Calculated properties

Formula & Space group & Case & Functional & Remark & Result \\
\hline
pristine Ti(0001) surface & - & reaction Ti(NMe2)4 → Ti(NMe2)3* + NMe2* (dissociative adsorption), 1.19 nm² surface cell & r²SCAN+rVV10 & this method missed its lab check on barriers; a higher saddle may lie on the way; r2SCAN+rVV10's magnetism here may be an artefact; the saddle covers only a later part of the step & saddle-point energy relative to the separated reactants -2.51 eV \\
amorphous In2O3 & - & In atom (bonded to 5 O; 3.14 Å from the defect) at interstitial H (charge -1; as a hydroxyl; nearest metals In at 2.5 Å, In at 2.6 Å, In at 2.8 Å, In at 2.8 Å and In at 3.0 Å) & r2SCAN & such values missed their lab check, which had only other elements; a learned potential made the glass; it may ionize in a larger cell; metals trap two of the electrons, and in HSE06 such forms are almost never as stable as charge +1; includes a lasting rearrangement of the glass & ¹¹⁵In C_Q -227 MHz; electric field gradient asymmetry parameter 0.45 \\
free-standing (111) slab of polar orthorhombic (Pca21) Hf₀.₅Zr₀.₅O₂ with 10 cation layers & - & clean slab, c as the polar axis, Hf layers alternating with Zr layers & r²SCAN+rVV10 & not checked against measurements & layer-averaged bond length for cation layer 7 (layer 1 at the positive polar face) 2.131 Å; layer-averaged bond length for cation layer 8 (layer 1 at the positive polar face) 2.130 Å; layer-averaged bond length for cation layer 9 (layer 1 at the positive polar face) 2.132 Å; layer-averaged bond length for cation layer 10 (layer 1 at the positive polar face) 2.115 Å \\
TiSi₂ (titanium disilicide) & Cmcm & freestanding 2.25 nm (010) film, atomic layers: 16, termination: Si on Ti (both surfaces), as-cut outer layer spacing: 1.99 Å & PBEsol on rescaled r²SCAN geometries & this method missed its lab check on elements' work functions & work function Φ 5.18 eV \\